When a Zn atom (neighbours O at 1.94, 1.99 and 2.01 Å; H at 1.69 Å; nearest metal Zn at 2.88 Å; 1.69 Å from the defect) at interstitial H (charge -1; as H on metal; nearest metals Zn at 1.7 Å, Zn at 1.9 Å, In at 2.2 Å, Ga at 2.7 Å and Ga at 3.1 Å) in a-InGaZnO4 (cooling rate 3 K/ps) is calculated with r²SCAN (remark: such values missed their lab check; a learned potential made the glass; usually not the lowest form at this charge; includes a lasting rearrangement of the glass), the QCC C_Q for Zn-67 is -20.5 MHz and the quadrupolar asymmetry is 0.60.